First-principles data

Crystal	System	Theory	Remark	Solution energy (taking up bixbyite Sm2O3 and giving off monoclinic HfO2) [eV per Sm]	Change in the vacuum level difference across the slab relative to the undoped slab (surface closer to the dopants minus surface farther away) [eV]
m-HfO<sub>2</sub> (-111) slab in vacuum (P21/c, 6 cation layers)	2 Hf of the outermost cation layer replaced by Sm, with 1 O vacancy, per 44 Å² cell, no adsorbates	r2SCAN+rVV10	not checked against measurements	-0.512	-1.30